Simulation summary

We ran r²SCAN on r²SCAN+rVV10 geometries on an O atom (in C2H5OSb; bonded to C and Sb) of the adsorbed product of the step O-Sb(OEt)2* + H → O-Sb(OEt)* + EtOH (earlier: Sb(OEt)3 binds at O-H and loses OEt as EtOH) on (101) face of alpha-cristobalite SiO₂ carrying 4.9 hydroxyls per square nanometre as single silanols (adsorbed at a surface density of 0.61 × 10¹⁴ per cm²) (remark: the product may have lower forms) and found that its Bader charge on O in the ground state is -1.17 e.

We ran r²SCAN on r²SCAN+rVV10 geometries on a surface O atom (bonded to H and 2 Hf; 0.1 Å above the adsorbate-free surface's top heavy atom) beside reacted tBuOH (split into C4H9O (on Hf) and H (on O)) on HfO₂(1̄11) (monoclinic, clean surface) (adsorbed at a surface density of 0.76 × 10¹⁴ per cm²) (remark: other products may be lower) and found that its Bader charge on O in the ground state is -1.31 e and its q_Bader(O) with the core hole (hole charge included) is -0.81 e.

We ran r²SCAN on r²SCAN+rVV10 geometries on a surface O atom (bonded to 3 Al, and to Ti of the adsorbate; 0.5 Å below the adsorbate-free surface's top heavy atom) beside intact adsorbed TiCl4 on pristine am-Al₂O₃ surface (adsorbed at a surface density of 0.90 × 10¹⁴ per cm²) (remark: one small patch, and a learned potential made the glass; at best metastable, as a reacted form is lower) and found that its Bader charge on O in the ground state is -1.54 e and its q_Bader(O) with the core hole (hole charge included) is -0.93 e.

When a surface O atom (bonded to H and Zr, and to Ga of the adsorbate; level with the adsorbate-free surface's top heavy atom; one of 2 alike) beside the adsorbed product of the step O-H* + GaMe3 → O-GaMe2* + CH4 on hydroxylated monoclinic ZrO₂(1̄11) slab carrying 2.3 terminal OH groups, 2.3 bridging OH groups and 2.3 H₂O molecules per square nanometer of surface (adsorbed at a surface density of 0.75 × 10¹⁴ per cm²) is calculated with r²SCAN on r²SCAN+rVV10 geometries (remark: the product may have lower forms), the Bader charge on O in the ground state is -1.32 e, the q_Bader(O) with the core hole (hole charge included) is -1.00 e and the range of initial-state O 1s core-level shifts among like atoms (max − min) is 0.30 eV.

We ran r²SCAN on r²SCAN+rVV10 geometries on an O atom (in OH; bonded to H, and to 3 Cu of the surface) of reacted HNO3 (split into NO2 (on Cu) and OH (on Cu)) on adsorbate-free Cu(111) (adsorbed at a surface density of 1.14 × 10¹⁴ per cm²) (remark: other products may be lower) and found that its Bader charge on O in the ground state is -1.26 e, its q_Bader(O) with the core hole (hole charge included) is -0.86 e and its change in adsorbate Bader electron population from the ground state to the core-hole state (overestimates electron transfer) is 0.49.

When an O atom (in C6H15O3Ti; bonded to C and Ti, and to Ti of the surface) of the adsorbed product of the step O-H* + Ti(OEt)4 → O-Ti(OEt)3* + EtOH on hydroxylated anatase TiO₂(001) slab with 4.7 terminally bound OH per nm² of surface (adsorbed at a surface density of 0.78 × 10¹⁴ per cm²) is calculated with r²SCAN on r²SCAN+rVV10 geometries (remark: the real surface's full reconstruction is left out; the product may have lower forms), the Bader charge on O in the ground state is -1.17 e, the q_Bader(O) with the core hole (hole charge included) is -0.73 e and the change in adsorbate Bader electron population from the ground state to the core-hole state (overestimates electron transfer) is 0.28.

We ran r²SCAN on an added oxygen atom in amorphous W₅₀Si₂₀N₃₀ (in one cell, at the highest saddle of the easiest endless path, with nearby atoms Si 1.69, Si 1.99, W 2.04, W 2.46 Å away) (remark: a learned potential made the glass) and found that its QTAIM charge on O is -1.51 e, its est. partial vol. of O is 7.8 Å3 and its maximum atomic displacement in the host (occurring for W) is 0.51 Å.

We ran r²SCAN on r²SCAN+rVV10 geometries on a surface O atom (bonded to H and 3 Zn; level with the adsorbate-free surface's top heavy atom) beside reacted HCOOH (split into CHO2 (on Zn) and H (on O)) on bare wurtzite ZnO(10-10) (coverage 0.75 per nm²) (remark: other products may be lower) and found that its Bader charge on O in the ground state is -1.30 e and its q_Bader(O) with the core hole (hole charge included) is -1.00 e.

When a scandium–oxygen divacancy in bixbyite Sc₂O₃ (charge -3, on the Sc site with 6 O at 2.12 Å, atom: O with 3 Sc at 1.97 to 2.08 Å, 2.4 Å from the defect) is calculated with r²SCAN (remark: the vacancy's electrons may be shared out unevenly), the ground-state Bader charge of O is -1.32 e and the defect-induced change in the Bader charge on oxygen is 0.06 e.

We ran r²SCAN on a Ca-on-Y substitution in cubic Y₂O₃ (Ia3̄, No. 206) (charge -1, on the Y site with 6 O at 2.28 Å, atom: O with 3 Y at 2.21 to 2.30 Å and 1 Ca at 2.37 Å, 2.4 Å from the defect) and found that its ground-state Bader charge of O is -1.46 e and its defect-induced change in the Bader charge on oxygen is 0.01 e.

When a surface O atom (bonded to 2 Ga, and to Zr of the adsorbate; 1.6 Å below the adsorbate-free surface's top heavy atom) beside the adsorbed product of the step O-H* + Zr(NMe2)4 → O-Zr(NMe2)3* + HNMe2 on hydroxylated β-Ga₂O₃(010) (5.8 terminal OH/nm², 5.8 bridging OH/nm²) (adsorbed at a surface density of 0.73 × 10¹⁴ per cm²) is calculated with r²SCAN on r²SCAN+rVV10 geometries (remark: the product may have lower forms), the Bader charge on O in the ground state is -1.31 e and the q_Bader(O) with the core hole (hole charge included) is -0.79 e.

When a Sr-on-Hf substitution next to a Ga-on-Hf substitution in HfZrO₄ (Pc, No. 7) (-3 charge state, polar o-phase, Hf and Zr ordered on alternate (001) planes) is calculated with r²SCAN, the avg. Bader charge (2 O sites, 4.1 Å from defect center) is -1.35 e and the QTAIM charge of a single Zr atom 4.8 Å away from the defect centre is 2.66 e.

We ran r²SCAN on a H interstitial next to a B-on-Si substitution in zircon-type HfSiO₄ (charge state 0) and found that its avg. Bader charge (2 O sites, 3.8 Å from defect center) is -1.48 e, its QTAIM charge of a single O atom 4.0 Å away from the defect centre is -1.48 e and its QTAIM charge of a single O atom 5.0 Å away from the defect centre is -1.48 e.

We ran r²SCAN on r²SCAN+rVV10 geometries on a surface O atom (bonded to 3 Ti, and to C of the adsorbate; 0.1 Å above the adsorbate-free surface's top heavy atom) beside reacted CF2 (turned into CHF2 (with H from the slab, on O)) on fully oxygen-covered TiN(111), with the O adatoms extending the N sublattice and a third of them carrying H (adsorbed at a surface density of 1.08 × 10¹⁴ per cm²) (remark: an idealized termination; other products may be lower) and found that its Bader charge on O in the ground state is -1.32 e and its q_Bader(O) with the core hole (hole charge included) is -0.78 e.

When a surface O atom (bonded to H and 2 La; accepting an H bond from O; level with the adsorbate-free surface's top heavy atom) beside the adsorbed product of the step O-H* + O-AlEt2* → (O)2AlEt* + C2H6 (earlier: AlEt3 monomer binds at O-H and loses Et as C2H6) on hydroxylated (0001) surface of hexagonal La₂O₃ with 10.0 OH groups per nm² (adsorbed at a surface density of 0.83 × 10¹⁴ per cm²) is calculated with r²SCAN on r²SCAN+rVV10 geometries (remark: one of several forms of this termination; the surface is metastable, as it has a lower form; the product may have lower forms), the Bader charge on O in the ground state is -1.34 e.

We ran r²SCAN on a Zr-on-In substitution next to an Al-on-In substitution in c-In₂O₃ (defect charge +1, sites: In (6 × O at 2.18 Å) and In (6 × O at 2.13–2.23 Å)) and found that its net Bader charge of one oxygen atom located 3.0 Å from the center of the defect, for the lower-valued of 2 kinds of site there is -1.38 e, its Bader charge of one O atom 3.0 Å from the defect center (higher value of the 2 types at that distance) is -1.32 e, its QTAIM charge of a single O atom 3.6 Å away from the defect centre is -1.28 e, its avg. Bader charge (2 O sites, 3.7 Å from defect center) is -1.29 e, its QTAIM charge of a single In atom 3.8 Å away from the defect centre is 1.92 e and its QTAIM charge of a single O atom 3.8 Å away from the defect centre is -1.38 e.